{"compound": "zinc blende InP", "system": "indium-on-phosphorus antisite (In_P), +3 charge state, S = 1/2, symmetry close to Cs", "method": "r²SCAN on HSE06 geometries", "remark": "this charge is never the stable one", "total spin-up minus spin-down population of the In atoms [electrons]": 0.61, "total spin-up minus spin-down population of the P atoms [electrons]": 0.39}
{"compound": "bixbyite In2O3", "system": "oxygen–zirconium complex (O_i–Zr_In), charge state 0, total spin 1/2, In site with CN = 6 (avg. In–O 2.19 Å), point group ≈ C1", "method": "hybrid DFT (HSE06)", "remark": "this charge is never the stable one", "total spin-up minus spin-down population of the In atoms [electrons]": -0.01, "total spin-up minus spin-down population of the O atoms [electrons]": 1.03, "total spin-up minus spin-down population of the Zr atoms [electrons]": -0.02}
{"compound": "rutile SnO2", "space_group": "P42/mnm, #136", "system": "antimony–indium complex (Sb_Sn–In_Sn), +1 charge state, S = 1/2, symmetry close to Cs", "method": "PBEsol on HSE06 geometries", "total spin-up minus spin-down population of the In atoms [electrons]": 0.00, "total spin-up minus spin-down population of the O atoms [electrons]": 1.03, "total spin-up minus spin-down population of the Sb atoms [electrons]": 0.00, "total spin-up minus spin-down population of the Sn atoms [electrons]": -0.03}